| Formula | Symmetry | System | Functional | Distance between Ru and its nearest neighbor Te in the +2 charge state [Å] | Ru off-site displacement, q = +2 [Å] | Distance between Ru and its nearest neighbor Te in the +1 charge state [Å] | Ru off-site displacement, q = +1 [Å] | Distance between Ru and its nearest neighbor Te in the -1 charge state [Å] | Ru off-site displacement, q = -1 [Å] |
|---|---|---|---|---|---|---|---|---|---|
| Mg₃CdTe₄ | #215 | substitutional Ru on the Mg site, ordered alloy | r²SCAN+rVV10 | 2.56 | 0.02 | 2.60 | 0.13 | 2.71 | 0.00 |